Computed values

Formula & Case & Method & Remark & Macroscopic migration barrier, highest saddle on the easiest long-range path minus deepest-site energy, q = +1 [eV] \\
\hline
H interstitial defect in a low-density amorphous InGaZnO$_4$ network (5.53 g cm⁻³) & sample #3, 168 atoms & DFT-r2SCAN & a learned potential made the glass; the activation energy is too high, to judge by measurements & 1.28 \\